Simulation summary

When the silicon–niobium complex (Si_Hf–Nb_Hf) in monoclinic hafnium dioxide (charge -2, spin 1/2, about C1 symmetry, nucleus: O with 3 Hf at 2.07 to 2.13 Å, 3.94 Å from the atom with the most spin) is calculated with HSE06 (remark: may be spin-contaminated), the principal ¹⁷O hyperfine value (smallest in size) is 37.0 MHz, the principal ¹⁷O hyperfine value (middle in size) is 37.6 MHz, the principal ¹⁷O hyperfine value (largest in size) is 50.6 MHz and the core-polarization part of the isotropic ¹⁷O hyperfine coupling is -2.63 MHz.